{"formula": "wurtzite AlN", "case": "Ti at the Al position adjacent to Sc at the Al position, charge 0, spin 1/2, about Cs symmetry, nucleus: Al with 4 N at 1.87 to 1.90 Å, 3.16 Å from the atom with the most spin, mean of 2 alike", "xc": "HSE06", "quadrupole coupling eQVzz/h of ²⁷Al [MHz]": 1.78, "field-gradient asymmetry η": 0.67, "net spin on the atom (in its Voronoi cell) [electrons]": 0.004, "net s spin on the atom (in its PAW sphere) [electrons]": 0.002, "net p spin on the atom (in its PAW sphere) [electrons]": 0.002}
{"formula": "α-Al2O3", "sg": "R-3c", "case": "La on Al's site next to La on Al's site, charge +1, spin 1/2, about C1 symmetry, nucleus: Al with 6 O at 1.81 to 1.97 Å, 1.97 Å from the atom with the most spin", "xc": "r²SCAN on HSE06 geometries", "remark": "the sign means little, as η is near 1", "quadrupole coupling eQVzz/h of ²⁷Al [MHz]": -5.38}